DFT results

SnTi₃O₈ (Immm) by HSE -> calculated minimum vertical gap between the valence and conduction bands 3.44 eV, bandgap calculated with spin–orbit coupling (SOC) 3.44 eV, D_calc 5.03 g/cc, E_compound − E_competing phases 50 meV atom⁻¹
WSb₂O₆ (P1̄), (11̄0)-oriented surface by r²SCAN -> VBM depth below vacuum 6.63 eV
Ga₇PdFe₈Te₈O₄₈ (C2) by HSE (remark: the magnetic order is undecided) -> maximum atomic magnetic moment μ_max 4.13 Bohr magnetons, magnetization 0.14 T, energetic preference for ferromagnetism over the lowest-lying alternative ordering -9 meV per magnetic atom
β-cadmium monouranate, neutral O vacancy, oxygen-rich environment by r²SCAN -> energy of formation 3.74 eV
Ga₂SiSe (I4̄2d) by a search for surface states (r²SCAN) -> calculated energy depth to which empty surface states extend into the bandgap 0.25 eV, calculated extent of occupied surface states into the band gap 0.02 eV, calculated total extent of surface states into the band gap 0.27 eV
Na5YO4 (Immm) by r²SCAN+rVV10 -> bulk modulus B 63 GPa
Mn2Ga5 (P4/mbm) by r²SCAN -> elongation of the equilibrium crystal shape 1.111, equilibrium crystal shape (ECS) flatness 1, proportion of the equilibrium particle surface occupied by the dominant facet type 29 %, average surface energy of the equilibrium crystal shape 1.05 J m-2, formation energy E_f of 5 nm NPs -0.026 eV atom⁻¹, particle sphericity from the Wulff construction 0.95
CuPd₆Te (C2/m), (312̄)-oriented surface by r²SCAN -> vacuum work function 4.92 eV
SnY₅Te₅ (C2/m), (001)-oriented surface by r²SCAN+rVV10 -> vacuum work function 4.11 eV
zinc-blende cadmium(II) telluride, elements: metals by r²SCAN -> minimum site-exchange energy of two unlike atoms 4.89 eV
Ga₆Co₅ (Immm), (123)-oriented surface, nonmagnetic calculation by GGA-PBEsol -> vacuum work function 4.85 eV
TaFePt6 (P4/mmm) by r²SCAN -> volume 15.2 Å3/atom
cubic FeBaO₃ by r²SCAN -> modulus of elasticity in shear 99 GPa, modulus of elasticity 246 GPa
In₄Ir₄Ba₃ (I4̄3m) by r²SCAN -> volume 25.9 Å3/atom
InZnAsTe (Pca2₁) by r²SCAN -> volume 28.5 Å3/atom
ZnIn2SnN4 (Pmn21) by r²SCAN -> D_calc 6.71 g/cc, E_compound − E_competing phases 6 meV atom⁻¹, cohesive energy per atom 3.66 eV atom⁻¹